DFT results

* tetragonal CoFe$_{6}$Si [P4/mmm, no. 123]: PBEsol (remark: doubtful: the average over energy may be far from the value at the Fermi level itself, and can even change the other way) density of states within about 0.4 eV of the Fermi energy 0.875 states/eV per atom, spin polarization near E$_{F}$ -8.38 %
* monoclinic Bi$_{4}$Au$_{2}$Rh [C2/m, no. 12]: HSE06 density of states within about 0.4 eV of the Fermi energy 0.393 states/eV per atom
* monoclinic HgIn$_{4}$SeTe$_{2}$ [P2/m, no. 10], neutral vacancy on the selenium sublattice ($\mathrm{V_{Se}}$), 32 atoms/cell: vdW-DF-cx density of states within about 0.4 eV of the Fermi energy 0.364 states/eV per atom
* In4GaTe3Se2 [C2/m]: HSE06 density of states within about 0.4 eV of the Fermi energy 0.399 states/eV per atom
* orthorhombic CrVNb$_{2}$ [Cmmm, no. 65]: SOGGA11 density of states within about 0.4 eV of the Fermi energy 1.365 states/eV per atom
* hexagonal Sc$_{4}$P$_{3}$Te [P6$_{3}$/mmc, no. 194], nitrogen substitutional on phosphorus ($\mathrm{N_{P}}$) (site 1 of 2), 1/18 substitution: PBEsol density of states within about 0.4 eV of the Fermi energy 0.252 states/eV per atom
* A15 Cr3Rh [Pm-3n], Y substituting for Rh, 25% Y: HSE06 density of states within about 0.4 eV of the Fermi energy 0.777 states/eV per atom
* UNCl [P4/nmm], Ta substituting for U, 1 in 8: MVS (remark: doubtful) density of states within about 0.4 eV of the Fermi energy 0.108 states/eV per atom, spin polarization near E$_{F}$ 99.99 %
* tetragonal La$_{2}$PoTe [P4/mmm, no. 123]: WC density of states within about 0.4 eV of the Fermi energy 0.765 states/eV per atom
* Ti2Ru5Al3 [P-1], Cd substituting for Al (site 1 of 2), 1 in 9: r2SCAN density of states within about 0.4 eV of the Fermi energy 0.614 states/eV per atom
* epsilon-TiO, lutetium substitutional on titanium ($\mathrm{Lu_{Ti}}$) (3-fold site), 1/18 substitution: PBEsol density of states within about 0.4 eV of the Fermi energy 0.155 states/eV per atom
* hexagonal Pd$_{6}$BaSb$_{4}$ [P$\bar{6}$m2, no. 187], neutral antimony on the palladium site ($\mathrm{Sb_{Pd}}$) (6-fold site), 33 atoms/cell: HSE06 density of states within about 0.4 eV of the Fermi energy 0.325 states/eV per atom
* tetragonal AgNiLaSi$_{2}$ [P4/nmm, no. 129], neutral vacancy on the lanthanum sublattice ($\mathrm{V_{La}}$), 30 atoms/cell: N12 density of states within about 0.4 eV of the Fermi energy 0.479 states/eV per atom
* hexagonal ZnMn$_{4}$N$_{3}$ [P6$_{3}$/mmc, no. 194]: PBEsol+U density of states within about 0.4 eV of the Fermi energy 0.338 states/eV per atom, spin polarization near E$_{F}$ 39.74 %, maximum site-projected spin moment 4.113 Bohr magnetons
* monoclinic Ga$_{6}$Cu$_{6}$Zr [C2/m, no. 12]: BEEF-vdW density of states within about 0.4 eV of the Fermi energy 0.262 states/eV per atom
* rhombohedral VB$_{3}$ [R$\bar{3}$m, no. 166]: HSE06 density of states within about 0.4 eV of the Fermi energy 0.144 states/eV per atom